{"formula": "Mo3S3Se2Te", "sg": "P3m1", "case": "[1-100] axis strained uniaxially by +0.8%", "xc": "GFN1-xTB (tight binding)", "remark": "doubtful: it relaxed to a cell whose proportions differ from the given one's by over 8%", "strain energy per atom [meV/atom]": 0.503, "uniaxial stress (tension positive) [GPa]": 1.066}
{"formula": "A15 V3Sn", "sg": "Pm-3n", "case": "biaxial ε∥ = +1%, (001) plane", "xc": "CHGNet 0.3.0 (machine-learned potential)", "strain energy per atom [meV/atom]": 1.334, "mean in-plane stress σ∥ (positive = tensile) [GPa]": 1.317}
{"formula": "ScVO4", "sg": "P2/c", "case": "[010] axis strained uniaxially by -2.4%", "xc": "PBEsol", "strain energy per atom [meV/atom]": 2.496, "uniaxial stress (tension positive) [GPa]": -3.428}
{"formula": "Si", "sg": "C2/m", "case": "+4.5% biaxial strain in the (001) plane", "xc": "PBEsol", "strain energy per atom [meV/atom]": 38.37, "mean in-plane stress σ∥ (positive = tensile) [GPa]": 6.252}
{"formula": "Ba2BiNbO6", "sg": "C2/m", "case": "-0.8% uniaxial strain along [001]", "xc": "MACE-MPA-0+D3(BJ) (machine-learned potential)", "strain energy per atom [meV/atom]": 0.478, "uniaxial stress (tension positive) [GPa]": -1.184}
{"formula": "RbIn2TlSe4", "sg": "P-6m2", "case": "biaxial ε∥ = +1%, (10-10) plane", "xc": "SevenNet-0 (machine-learned potential)", "strain energy per atom [meV/atom]": 0.835, "mean in-plane stress σ∥ (positive = tensile) [GPa]": 0.449}
{"formula": "ordered Si0.5Sn0.5", "sg": "P63mc", "case": "biaxial ε∥ = -2%, (0001) plane", "xc": "GFN1-xTB (tight binding)", "strain energy per atom [meV/atom]": 7.357, "mean in-plane stress σ∥ (positive = tensile) [GPa]": -2.170}
{"formula": "BaSiF6", "sg": "Fm-3m", "case": "biaxial ε∥ = +3%, (001) plane", "xc": "PBEsol", "strain energy per atom [meV/atom]": 12.16, "mean in-plane stress σ∥ (positive = tensile) [GPa]": 2.997}
{"formula": "ZnGa2SiAs4", "sg": "I-42m", "case": "biaxial ε∥ = +2%, (100) plane", "xc": "OFR2", "strain energy per atom [meV/atom]": 6.205, "mean in-plane stress σ∥ (positive = tensile) [GPa]": 2.340}
{"formula": "Ge3Si5", "sg": "R3m", "case": "-1.6% uniaxial strain along [0001]", "xc": "optPBE-vdW", "strain energy per atom [meV/atom]": 2.838, "uniaxial stress (tension positive) [GPa]": -2.588}
{"formula": "Fe3Al", "sg": "Fm-3m", "case": "+2.4% biaxial strain in the (111) plane", "xc": "PET-OMat-S (machine-learned potential)", "strain energy per atom [meV/atom]": 13.44, "mean in-plane stress σ∥ (positive = tensile) [GPa]": 7.279}
{"formula": "Mg2Zn2S3Se", "sg": "Pm", "case": "[010] axis strained uniaxially by -1.6%", "xc": "r²SCAN-L", "strain energy per atom [meV/atom]": 1.560, "uniaxial stress (tension positive) [GPa]": -1.107}
{"formula": "SrCu2SiS4", "sg": "I-42m", "case": "+3.6% biaxial strain in the (001) plane, other dimensions held", "xc": "SevenNet-0 (machine-learned potential)", "strain energy per atom [meV/atom]": 23.99, "mean in-plane stress σ∥ (positive = tensile) [GPa]": 4.876}
{"formula": "Rb2Ca2SbBi", "sg": "P4mm", "case": "+3% uniaxial strain along [100], other dimensions held", "xc": "PBEsol", "strain energy per atom [meV/atom]": 4.121, "uniaxial stress (tension positive) [GPa]": 1.068}
{"formula": "Sc2InAlN4", "sg": "P4mm", "case": "biaxial ε∥ = +1.5%, (001) plane", "xc": "r²SCAN", "strain energy per atom [meV/atom]": 5.211, "mean in-plane stress σ∥ (positive = tensile) [GPa]": 5.090}
{"formula": "wurtzite ZnTe", "sg": "P63mc", "case": "+4.5% uniaxial strain along [0001]", "xc": "LDA", "strain energy per atom [meV/atom]": 15.22, "uniaxial stress (tension positive) [GPa]": 4.215}
{"formula": "ordered In0.4Al0.6N", "sg": "R-3m", "case": "[11-20] axis strained uniaxially by -1%", "xc": "PET-OMAD-S (machine-learned potential)", "strain energy per atom [meV/atom]": 1.127, "uniaxial stress (tension positive) [GPa]": -3.613}
{"formula": "Pb4SnSe2Te3", "sg": "R3m", "case": "biaxial ε∥ = -3%, (0001) plane", "xc": "r²SCAN", "strain energy per atom [meV/atom]": 13.49, "mean in-plane stress σ∥ (positive = tensile) [GPa]": -2.253}
{"formula": "Hg2Cd2Se3Te", "sg": "Pm", "case": "biaxial ε∥ = +0.75%, (100) plane", "xc": "PET-OMAD-S+D3(BJ) (machine-learned potential)", "strain energy per atom [meV/atom]": 0.771, "mean in-plane stress σ∥ (positive = tensile) [GPa]": 0.579}
{"formula": "ordered GeS0.5Te0.5", "sg": "Cm", "case": "biaxial ε∥ = +1%, (100) plane", "xc": "PBEsol", "strain energy per atom [meV/atom]": 1.392, "mean in-plane stress σ∥ (positive = tensile) [GPa]": 0.977}
{"formula": "MgHfN2", "sg": "R-3m", "case": "[0001] axis strained uniaxially by -0.5%", "xc": "PBEsol", "strain energy per atom [meV/atom]": 0.365, "uniaxial stress (tension positive) [GPa]": -1.738}
{"formula": "B2Al4AsSb5", "sg": "P3m1", "case": "under +2.25% shear between [0001] and [1-100]", "xc": "TPSS", "strain energy per atom [meV/atom]": 1.237, "shear stress σs [GPa]": 0.696}
{"formula": "SrLu2S2H4", "sg": "I4/mmm", "case": "-0.5% uniaxial strain along [100]", "xc": "r²SCAN", "strain energy per atom [meV/atom]": 0.165, "uniaxial stress (tension positive) [GPa]": -0.736}
{"formula": "HgGa4Sb4Te", "sg": "R3m", "case": "-1% uniaxial strain along [11-20]", "xc": "r²SCAN", "strain energy per atom [meV/atom]": 0.714, "uniaxial stress (tension positive) [GPa]": -0.771}
{"formula": "Cu2ZnSnS4", "sg": "I-4", "case": "-3% uniaxial strain along [001]", "xc": "PBEsol+D3(BJ)", "strain energy per atom [meV/atom]": 2.700, "uniaxial stress (tension positive) [GPa]": -1.418}
{"formula": "GeSi3", "sg": "P-4m2", "case": "+2.4% uniaxial strain along [100]", "xc": "r²SCAN", "strain energy per atom [meV/atom]": 5.876, "uniaxial stress (tension positive) [GPa]": 3.818}
{"formula": "Cd3HgTe4", "sg": "R3m", "case": "+2.25% uniaxial strain along [1-100]", "xc": "r²SCAN", "strain energy per atom [meV/atom]": 2.207, "uniaxial stress (tension positive) [GPa]": 0.906}
{"formula": "RbKAu2SeS", "sg": "Amm2", "case": "biaxial ε∥ = +0.5%, (001) plane", "xc": "SCAN+rVV10", "strain energy per atom [meV/atom]": 0.114, "mean in-plane stress σ∥ (positive = tensile) [GPa]": 0.165}
{"formula": "beta-Si3N4", "sg": "P63/m", "case": "-0.75% uniaxial strain along [11-20]", "xc": "PBEsol", "strain energy per atom [meV/atom]": 0.571, "uniaxial stress (tension positive) [GPa]": -2.320}
{"formula": "pyroxene-type BiGaO3", "case": "biaxial ε∥ = +0.75%, (010) plane", "xc": "PET-OMAD-S (machine-learned potential)", "strain energy per atom [meV/atom]": 0.559, "mean in-plane stress σ∥ (positive = tensile) [GPa]": 0.878}
{"formula": "V8Rh", "sg": "I4/mmm", "case": "[001] axis strained uniaxially by +1.2%", "xc": "PET-OMat-S (machine-learned potential)", "strain energy per atom [meV/atom]": 1.053, "uniaxial stress (tension positive) [GPa]": 2.111}
{"formula": "Al4N3P", "sg": "Pm", "case": "under biaxial strain of +3% in the (001) plane, other dimensions fixed", "xc": "PET-OMAD-S (machine-learned potential)", "strain energy per atom [meV/atom]": 22.97, "mean in-plane stress σ∥ (positive = tensile) [GPa]": 9.271}